{"formula": "ilmenite CdSnO3", "sg": "R-3", "case": "+1.5% uniaxial strain along [11-20]", "xc": "MACE-MPA-0 (machine-learned potential)", "cell volume per atom [Å³ per atom]": 14}
{"formula": "LaCoP", "sg": "I41md", "case": "on the lattice of LaRhP", "xc": "DFT-PBEsol", "theoretical electronic band gap [eV]": 0.0}